At the PBEsol on r²SCAN geometries level, a primary O recoil in hafnium oxide (192-atom monoclinic baddeleyite cell at 0 K, a < b < c setting, β = 99°, one event with 42.8 eV transferred to an atom bound to 4 Hf, knocked approximately 3° away from [100] and 61° away from a bonded neighbour, with the O atom 2.8 Å ahead lying 1.1 Å off the initial line of flight) (remark: not checked against measurements) shows an energy stored in the relaxed damage of 5.41 eV.

At the r²SCAN+rVV10 level, the reaction O-H* + La(iPrCp)3 → O-La(iPrCp)2* + iPrCpH (first ligand exchange) on α-cristobalite SiO2(101) with 4.9 single silanols per nm² (1.63 nm² cell) (remark: crowded by its periodic images) shows a zero-point correction to the activation barrier (from the adsorbed state) of -0.14 eV and a zero-point correction to the transition-state energy (relative to the separated reactants) of -0.13 eV.

According to r²SCAN ΔSCF on r²SCAN+rVV10 geometries, an F atom (bonded to C, and to Mo of the surface; one of 2 alike) of intact adsorbed CF2 on adsorbate-free Mo (110) facet (θ = 0.89 nm⁻²) (remark: its lab check passed, but had no case like this; at best metastable, as a reacted form is lower) has a core-level F 1s binding energy (from the Fermi level, calibrated to one measured line) of 686.05 eV.

At the HSE06 (partly with r²SCAN force constants) + T-matrix level, an Al_C center in 4H-silicon carbide (4H polytype, Al on the hexagonal C site and relaxed off it, q = +3, 2 unpaired electrons, resembling an interstitial next to a vacancy) (remark: not checked against measurements; the defect's scattering is probably a little low; a charged defect's resonance can depend on the cell's size; leaves out scattering by the defect's spin or reorientation; from a small supercell, whose images affect the defect strongly) shows a lowest resonant phonon-scattering frequency (sharp or broad, from the scattering phase shifts) of 5.0 THz.

At the r²SCAN with half a core hole level, an O atom (of a hydroxyl; neighbours Zn at 2.04 Å (which has 4 O), Zn at 2.07 Å (4 O), In at 2.31 Å (6 O); H at 1.005 Å; 1.01 Å from the defect) at interstitial H (charge +1; as a hydroxyl; nearest metals Zn at 2.2 Å, Zn at 2.5 Å, In at 2.7 Å, In at 2.8 Å and Zn at 2.8 Å) in a-InZnO (In:Zn = 1:3) (spectrum broadened by 1 eV, photon energies calibrated using the experimental ZnO peak) (remark: not checked against measurements; a learned potential made the glass) shows a peak cross-section of the O K-edge absorption (the only peak) of 1.25 Mb.

According to DFT (r2SCAN), W_Hf-N_O in HZO [Pc, #7] (atomically ordered alloy, global-minimum geometry for each charge state q) (remark: the supercell may bias an open shell's anisotropy; not checked against measurements) has a lowest principal value of the elastic dipole (positive if it expands the crystal) (charge 0) of -1.5 eV, a middle principal value of the elastic dipole (positive if it expands the crystal) (charge 0) of 1.4 eV and a highest principal value of the elastic dipole (positive if it expands the crystal) (charge 0) of 7.0 eV.

According to rev-vdW-DF2, the band of the Si-O stretch of O bonded to Ga and Si (one mode per cell) at the reacting site after the step O-SiH2(NHtBu)* + H2O → O-SiH2(OH)* + tBuNH2 (earlier: SiH2(NHtBu)2 binds at O-H and loses NHtBu as tBuNH2) on amorphous InGaZnO4 with a surface OH density of 6.9 nm⁻² (1.2 nm² supercell) (remark: not checked against measurements; one small patch, and a learned potential made the glass; the product may have lower forms) has an infrared intensity (per cell, field normal to the surface) of 1.4 km/mol.

According to r²SCAN with HSE06 band edges, a P_Si center in sinoite (disilicon dinitride oxide) (at the chemical-potential limit giving the lowest formation energy, Δμ(P) = 0 eV, Δμ(Si) = -1.69 eV (elemental references)) (remark: not checked against measurements) has a formation energy with Fermi level at valence band top (charge -2) of 13.85 eV.

At the rev-vdW-DF2//r²SCAN+rVV10 level, the removal of one surface atom as SiBr3(g) on initially bare Si(111), with adatoms and rest atoms (2×2), after adsorbing 15.6 Br per nm² (1.53 nm² cell) (remark: not checked against measurements; a rebuilt layer, which a real surface needn't reach; an upper bound) shows a removal energy (at the easiest site found, with any ligands taken from the surface) of 1.92 eV.

According to r²SCAN+rVV10, the etch step CH2F2(g) → CH2F (on 1 Sb) + F (on 1 Ga) (CH2F2 breaking its C-F bond) on uncovered GaSb (110) crystal face (1.58 nm² supercell) (remark: not checked against measurements) has an activation barrier (from the adsorbed state) of 0.82 eV, a transition-state energy (relative to the separated reactants) of 0.49 eV, a reverse barrier of 1.25 eV and an overall barrier (largest rise from any state to a later one) of 0.82 eV.

At the PBEsol ΔSCF on r²SCAN+rVV10 geometries level, a W atom (bonded to 6 C) of intact adsorbed W(CO)6 on clean β-Si3N4(0001) surface (θ = 0.67 nm⁻²) (remark: its lab check passed, but had no case like this; the surface is metastable, as it has a lower form; its calibration, in a metal, may not carry over; less sure for a transition metal in a compound) shows a core-level W 4f7/2 binding energy (from the vacuum level of the adsorbate-free surface, calibrated to one measured line) of 35.07 eV.

According to LAK on r²SCAN geometries, an O atom (bonded to 1 Ga and 3 Zn at 1.87 to 2.03 Å) in amorphous In-Ga-Zn oxide (In:Ga:Zn = 1:3:6) (defect-free, quenched sample 8) (remark: such values missed their lab check; a learned potential made the glass) has a quadrupole coupling C_Q of ¹⁷O of -1.96 MHz.

At the optB86b-vdW on r²SCAN geometries level, vacancy-assisted Ag migration in niobium carbide [Fm-3m, #225] (Nb-site species + V_Nb pair, chemical-potential range cut off by elemental precipitation or spontaneous vacancies, stability against other compounds not imposed) (remark: the same calculation in r2SCAN missed its lab check; an upper bound; diffusion in real samples may be far faster) shows an activation energy of diffusion with equilibrium vacancies (Nb-rich) of 6.81 eV and an activation energy of diffusion with equilibrium vacancies (C-rich) of 6.69 eV.

According to harmonic transition-state theory on rev-vdW-DF2, CO2* → CO* + O* on Ru(10-15) with 8.9 × 10¹⁴ O atoms/cm² present beforehand (1.35 nm² surface supercell) (remark: this method missed its lab check on clean surfaces' barriers; the layer rearranges into a higher form than its reference, and a lower one may exist; the barrier may be too high, as the path starts above the reactants' lowest state; the search may have missed a lower arrangement of the layer) has a log10 of the backward rate constant in s⁻¹ (300 °C, per site at unit coverages) of 5.6.

At the RPBE on rescaled r²SCAN geometries level, a free-standing 1.84 nm diameter [110] nanowire of TiN [Fm-3m] (84 atoms per repeat, as Ti42N42) shows a density of states at the Fermi level of 0.394 states/(eV atom).

At the PBEsol on HSE06 geometries level, an N dangling bond (backed by two Si and one Ga) (charge 0; spin moment 1 μB; 1.1 Å into the amorphous Si3N4 from the interface at the metal face (0001) of Al0.25Ga0.75N; nearest its centre are N at 0.0 Å, Si at 1.8 Å and Si at 1.8 Å) in a stack of Al0.25Ga0.75N capped with Si3N4 on its polar surfaces (remark: atoms' shifts narrowly missed their lab check; one small model of the interface) shows an initial-state N 1s binding-energy shift caused by the defect (one atom 0.0 Å from the defect's centre) of 0.15 eV, an initial-state Si 2p binding-energy shift caused by the defect (mean over 2 atoms 1.8 Å from the defect's centre) of -0.13 eV, an initial-state Ga 2p binding-energy shift caused by the defect (one atom 2.0 Å from the defect's centre) of -0.09 eV, an initial-state N 1s binding-energy shift caused by the defect (one atom 2.5 Å from the defect's centre) of 0.32 eV, an initial-state N 1s binding-energy shift caused by the defect (one atom 2.6 Å from the defect's centre) of 0.20 eV and an initial-state N 1s binding-energy shift caused by the defect (one atom 2.7 Å from the defect's centre) of 0.06 eV.

According to rev-vdW-DF2, the loss of one F atom from adsorbed CFO to the Rh(100) surface, leaving CO* and F* (remark: this method missed its lab check; the saddle is mainly another motion than the bond's breaking) has an activation barrier from the adsorbed reactant of 0.52 eV.

According to r²SCAN + T-matrix, a Mn_Ga center in gallium nitride (charge q = 0, 2S = 4) (remark: not checked against measurements; leaves out scattering by the defect's spin or reorientation) has a lowest resonant phonon-scattering frequency (sharp or broad, from the scattering phase shifts) of 3.7 THz.

According to DFT (r2SCAN), the Ge-C pair (Ge on Si's site and C off-centre on a vacant Ni site) in NiSi [Pnma] (MnP type structure, 96-site supercell, 2.39 Å apart, on lattice sites 2.36 Å apart, sharing no host neighbours, C beside 3 Si and 1 Ni) has a change in the relaxation volume on pairing of 1.0 Å³, a largest displacement of a host atom of 0.56 Å, a Bader charge of Ge of 0.37 e, a shortest Ge-Ni distance of 2.28 Å, a displacement of Ge off the lattice site of 0.07 Å and a Bader charge of C of -2.34 e.

According to DD-PBE0 on HSE06 geometries, a Ni_Y center in cubic yttrium oxide (charge -1, spin 1, on the Y site with 6 O at a mean 2.28 Å, about S6 symmetry, nucleus: O with 3 Y at 2.22 to 2.29 Å and 1 Ni at 2.24 Å, 2.24 Å from the atom with the most spin, mean of 6 alike) has an isotropic ¹⁷O hyperfine coupling a of -13.1 MHz, an axial ¹⁷O hyperfine coupling b (A∥ = a + 2b) of -3.60 MHz, a quadrupole coupling eQVzz/h of ¹⁷O of -2.37 MHz and a net spin on the atom (in its Voronoi cell) of 0.033 electrons.

According to rev-vdW-DF2, the CHCHCHCHCO + O → CCHCHCHCO + OH reaction with all species adsorbed on Pt(111) (remark: this method missed its lab check) has an activation barrier from the separately adsorbed reactants of 1.46 eV.

According to B3LYP-D4/C-PCM, the acid-hydrolytic rupture of the Si–N linkage of SiF3-NHSiH3 (a molecular model of silicon nitride) by H3O⁺ in aqueous media (6 additional explicit water molecules, 1 M etchant, associative mechanism) (remark: this method missed its lab check; ωB97M-V's Si-N barriers are far below those from measured etch rates) has a Gibbs energy rise at 25 °C (between the two points that set ωB97M-V's barrier) of 34.5 kJ/mol.

At the RPBE//rev-vdW-DF2 level, the reaction Ti(N(CH3)2)4* → Ti(CH3NCH2)(N(CH3)2)3* + H* on Si-terminated C54-TiSi2(111) precovered with 8.8 Cl per nm² (1.82 nm² surface supercell) (remark: the surface itself rearranges; an adsorbed state may be short-lived; only a state on top of the layer, and a chemisorbed one may have been missed; the layer has a lower arrangement that the search missed; the layer rearranges into a higher form than its reference, and a lower one may exist; may include a further rebuilding of the surface; the reactant is unbound in this method, so this means little) shows an activation barrier from the adsorbed reactant of 3.27 eV.

According to hybrid DFT (HSE06), N_O + H near the interface of amorphous Al2O3 on amorphous InGaZnO4 (6.6 Å deep in a-InGaZnO4, measured from interface 2) (remark: one site in one model; the passivant doesn't stay bonded at the defect) has a net spin moment (charge state +5) of 1 μB and a largest Hirshfeld spin of one atom, on N (charge state +5) of 0.52 μB.